Calculated properties

1. a-HfO2 with 6.7 F/nm², reaction MoCl5 → MoCl4* + Cl* at a full inhibitor layer of butanethiol (bound by BuSH + F* → C4H9S* + HF; 4.2 per nm²), 1.19 nm² cell: HSE06-D3(BJ)//r2SCAN+rVV10 (remark: not checked against measurements; one patch of a glass that a learned potential made; the slab has a lower form) reaction energy before product desorption, relative to the separated reactants -1.90 eV
2. clean TiN(100), reaction [C2H5S2]* + Ru(tmm)(CO)3 → [C2H5S2]Ru(tmm)(CO)2* + CO (Ru(tmm)(CO)3 = tricarbonyl(trimethylenemethane)ruthenium) at a full inhibitor layer of 1,2-ethanedithiol (bound by ethanedithiol → C2H5S2* + ½ H2; 3.4 per nm²), 1.78 nm² cell: optB88-vdW//r2SCAN+rVV10 (remark: not checked against measurements; the reference layer relaxed to a lower form) reaction energy before product desorption, relative to the separated reactants 0.35 eV, reaction energy between isolated reactants and isolated products 0.48 eV